Calculated properties

alpha-CW₂ (space group P3̄m1); SevenNet-0 (machine-learned potential); B0: 307 GPa
ordered Si₀.₅Ge₀.₅ (space group Pmma); PBEsol; B0: 81 GPa